Calculated properties

Sc2C in P-3m1 was studied in DFT (r2SCAN), where its γ (most stable face and termination) equals 0.97 J m⁻² and its Φ (lowest-energy face, lowest-energy termination) equals 3.77 eV.
Ir5Pt in P4/mmm was studied in DFT (r2SCAN), where its modulus of rigidity equals 196 GPa and its E equals 496 GPa.
Within G0W0 with the Bethe-Salpeter equation (from r²SCAN), orthorhombic Ga2MoO6 in Pbcn, orthorhombic is found to have a calculated optical gap E_opt from G_0W_0 plus the Bethe-Salpeter equation of 2.71 eV, a lowest direct excitonic transition energy from G₀W₀ and the Bethe–Salpeter equation of 2.71 eV and a calculated binding energy of the exciton associated with the optical gap of 0.56 eV.
Within optB86b-vdW, monoclinic zirconium tungstate in C2/m, monoclinic is found to have an E_f of -2.59 eV/atom.
monoclinic RbWCl6 in C2/c, monoclinic was studied in DFT (r2SCAN), where its cell volume per atom equals 27.8 Å3/atom.
Within DFT (r2SCAN), the (1 1 0) facet of chalcopyrite silver gallium sulfide in I-42d, tetragonal is found to have a VBM depth below vacuum of 6.24 eV.
Within ensemble Monte Carlo (on r²SCAN's valleys corrected by HSE06), rhombohedral Zn3Al2SeS5 in R3, rhombohedral (bands: hse06, direction: fastest, kelvin: 300, field: 100, length: 50) is found to have a transient electron drift velocity averaged over the initial 50 nm at 100 kV/cm of 1.68 10⁷ cm/s and an electron drift mobility in the field direction from Monte Carlo simulation of 320 cm² V⁻¹ s⁻¹.
Within DFT (r2SCAN), tetragonal Pt15ZnSi8 in I-4m2, tetragonal is found to have a compression modulus of 214 GPa.
The (1 0 1) facet of defect chalcopyrite CdAl2Te4 was studied in r²SCAN+rVV10 (remark: may be polar), where its E_surf equals 0.50 J m⁻².
The (10-10) facet of hexagonal HoPd2Al3 in P6/mmm, hexagonal was studied in BEEF-vdW, on RPBE's structures, where its E_ads(H) from BEEF-vdW equals -0.53 eV, its E_ads of CO (BEEF-vdW) equals -1.52 eV and its hydrogen adsorption energy minus CO adsorption energy calculated with the BEEF-vdW functional equals 0.99 eV.
tetragonal titanium diantimonide in I4/mcm, tetragonal was studied in r²SCAN+rVV10, where its calculated band gap E_g equals 0.00 eV.
Within DFT (r2SCAN), the (2 1 0) facet of cubic Ti6AuSn in Pm-3, cubic is found to have a vacuum work function of 3.90 eV.
Within hybrid DFT (HSE06), rhombohedral ordered Hg0.5Cd0.5Te0.5Se0.5 in R3m, rhombohedral is found to have a calculated smallest direct gap of 0.40 eV and a calculated E_g (with SOC) of 0.10 eV.
Within DFT (r2SCAN), tetragonal LaPdSb2 in P4/nmm, tetragonal is found to have a volumetric mass density of 7.79 g/cm3, a formation energy with respect to competing phases of 14 meV per atom, a cohesive energy per atom of 4.26 eV/atom and a D(E_F) of 0.72 per eV per atom.
tetragonal Er2CuAl in P4/mmm, tetragonal was studied in DFT (r2SCAN), where its E_f equals -0.37 eV/atom.
Within DD-RSH-CAM with spin-orbit coupling, rhombohedral RbHf2Sb3O12 in R-3c, rhombohedral is found to have a calculated DD-RSH-CAM minimum direct gap minus fundamental gap of 0.00 eV.